{"formula": "CsB3H8", "sg": "Cmcm", "case": "neutral H interstitial, 72-atom cell", "xc": "DD-RSH-CAM", "calculated E_gap (HOMO-LUMO) [eV]": 3.820, "total magnetic moment per cell [Bohr magnetons]": 1, "highest spin moment of any atom [Bohr magnetons]": 0.158}
{"formula": "CuI2O6", "sg": "P2_1/m, no. 11", "case": "neutral point defect V_O (site 3 of 4), 36-atom simulation cell", "xc": "HSE06+D3(BJ)", "calculated E_gap (HOMO-LUMO) [eV]": 1.836, "total magnetic moment per cell [Bohr magnetons]": 4, "highest spin moment of any atom [Bohr magnetons]": 0.786}